Computed values

Calculations on a neutral O-site vacancy (VO) (site 2 of 2) in PtNiPb2O6 (No. 146) (40-atom supercell, referenced to the pure elements) with GGA-PBEsol (remark: not the ground state; doubtful) yield a defect formation enthalpy ΔH_f of 1.59 eV.

With HSE, we obtain for a Ge substitutional on As (GeAs) in RuPdAs (No. 216) (1 in every 16 substituted) a density of states N(E) averaged over approximately E_F ± 0.4 eV of 0.371 states/eV per atom.

Calculations on a (110) slab of Fe3Al5 (No. 123) (thickness t = 8.3 Å) with r²SCAN (remark: doubtful) yield a surface energy per unit area of 1.70 J/m².

Calculations on a (100) slab of Ba2Sr3Pd (No. 71) (thickness t = 8.8 Å) with HSEsol yield a computed E_gap of 0.00 eV.